Calculated properties

According to DFT-LDA, Sc₃SbBi₂ [P3̄m1] (lattice parameters set to Y₃SbBi₂ values) has a density of states within about 0.2 eV of the Fermi level of 0.215 states/eV per atom.
According to r²SCAN, Sn₃RuSr [I4mm] has a density of states within about 0.2 eV of the Fermi level of 0.685 states/eV per atom, a Drude plasma energy (mean over directions) of 3.687 eV, a Drude plasma energy (in the basal plane) of 3.618 eV, a Drude plasma energy (along c) of 3.821 eV, a resistivity times mean free path, ρλ (mean over directions) of 15.86 10⁻¹⁶ Ω m² and a resistivity times mean free path, ρλ (in the basal plane) of 15.50 10⁻¹⁶ Ω m².
At the HSE level, ordered Ta₀.₆Nb₀.₄ [I4/mmm] shows a density of states within about 0.2 eV of the Fermi level of 1.173 states/eV per atom.
According to r2SCAN+rVV10, LiAu₄Ni [P4/mmm] has a density of states within about 0.2 eV of the Fermi level of 0.476 states/eV per atom.